Simulation summary

[hybrid DFT (HSE06)] MnNiPdSe6 [P312] (remark: not the ground state): average DOS within approximately ±0.2 eV of the Fermi level = 0.229 states/eV per atom, spin polarisation near the Fermi level = 65.65 %, maximum atom-resolved spin moment = 3.663 μB
[optB88-vdW] ZnHf₂N [R3̄m]: average DOS within approximately ±0.2 eV of the Fermi level = 0.411 states/eV per atom, average band velocity magnitude at EF = 4.494 10⁵ m/s
[BEEF-vdW] MnZr₃O [Pm3̄m]: average DOS within approximately ±0.2 eV of the Fermi level = 0.875 states/eV per atom, spin polarisation near the Fermi level = -23.73 %, maximum atom-resolved spin moment = 3.481 μB
[vdW-DF3-opt2] InAu₃Ba [I4mm]: average DOS within approximately ±0.2 eV of the Fermi level = 0.398 states/eV per atom
[hybrid DFT (HSE06)] WSi [P4/nmm], +2% uniaxial strain along [100]: average DOS within approximately ±0.2 eV of the Fermi level = 0.206 states/eV per atom, average band velocity magnitude at EF = 4.879 10⁵ m/s, energy relative to the unstrained structure = 5.195 meV atom⁻¹, uniaxial stress (+ tensile, − compressive) = 5.947 GPa
[DFT (r2SCAN)] Ti₄C₅ [I4/m], on the lattice of Ti4N5: average DOS within approximately ±0.2 eV of the Fermi level = 0.344 states/eV per atom
[SCAN] Ti₄N [Pm3̄m]: average DOS within approximately ±0.2 eV of the Fermi level = 0.941 states/eV per atom
[r²SCAN+rVV10] VZnF₆ [P312] (remark: doubtful: the run may have ended in a false, metastable or unconverged electronic or spin state): average DOS within approximately ±0.2 eV of the Fermi level = 0.632 states/eV per atom